CrTi3Se6S2 (space group R-3m)
functional: r2SCAN+rVV10
E$_{f}$: -1.16 eV/atom

Al$_{2}$N (space group Pmn2$_{1}$, no. 31)
functional: r²SCAN
mass density: 3.00 g/cm³
decomposition energy (negative if stable): 48 meV atom⁻¹
E$_{coh}$ per atom: 5.03 eV/atom
total density of states (TDOS) at E$_{F}$: 0.13 per eV per atom

MoSr$_{2}$OS$_{3}$ (space group P2$_{1}$, no. 4)
functional: r²SCAN
average volume per atom: 21.4 Å^3/atom

Zn$_{2}$MnHf (space group R$\bar{3}$m, no. 166)
functional: r²SCAN
net magnetic moment μ: 0.00 μB per atom